Simulation summary

Calculations on an Al atom (bonded to 5 O at 1.78 to 1.93 Å; 4.7 Å from the defect's centre; 1.1 Å into the amorphous Al2O3 from the interface) at an O vacancy with added N (charge +5; 1.9 Å into the amorphous InGaZnO4 from the interface) in a stack of amorphous Al2O3 on amorphous InGaZnO4 with HSE06 ΔSCF (remark: atoms' shifts narrowly missed their lab check; one small model of the interface; includes a wider rearrangement of the stack; an unsure alignment; atoms move off their sites; the passivant doesn't stay bonded at the defect; the frozen core made Al's shifts 12% off in test molecules) yield an Al 2p binding energy shift with respect to the same atom without the defect of 0.97 eV.